orthorhombic W2TaAl3 (Cmmm) | WC (remark: doubtful: it includes the strain energy of another functional's geometry) | formation energy -0.06 eV/atom
NaAlSe2 (P-3m1) | MS2 | formation energy -1.11 eV/atom
rhombohedral Cu3TaSSe3 (R3m) | LDA (remark: doubtful: it includes the strain energy of another functional's geometry) | formation energy -0.51 eV/atom
delafossite ScCuO2 (R-3m) | PBEsol | formation energy -2.44 eV/atom